Q: What does r2SCAN+rVV10 give for amorphous Al₂O₃ bearing 7.2 OH per nm², with adsorbed HfBr₄ (intact molecule, surface coverage 0.90 nm^-2) (remark: one small patch, and a learned potential made the glass; the surface is metastable, as it has a lower form; a bond of the surface opens)?
A: The Bader net charge on the adsorbed molecule or its fragments is -0.12 e and the vacuum energy level shift on adsorption is 1.56 eV.

Q: What does HSE06//r2SCAN+rVV10 give for a restructured amorphous Ta₂O₅ surface bearing OH groups following uptake of 1.6 HF per nm² (A = 1.27 nm² per surface cell) (remark: one patch of a glass that a learned potential made)?
A: The vacuum-level shift ΔE_vac from the unmodified surface, with the slab-interior potential as reference is 0.56 eV.

Task: estimate the RPBE//rev-vdW-DF2 result for Co(EtCp)2 adsorbed on Al/Co-terminated CoAl(110) precovered with 1.9 CH3CH(CH2)CH3 per nm² (lateral cell area: 1.6 nm²) (remark: the same calculation in rev-vdW-DF2 missed its lab check on clean surfaces; the program warned about an electronic state).
Answer: binding energy to the surface (negative if bound) 0.52 eV and weakening of adsorption relative to the clean surface (positive if weaker) 0.40 eV

Q: What does rev-vdW-DF2 give for adsorbed Al(C₂H₅)Cl on Al-terminated Al₃Ta(110) (remark: this method missed its lab check)?
A: The formation energy w.r.t. Al(s) + CH₄(g) + HCl(g) + H₂(g) is -0.74 eV.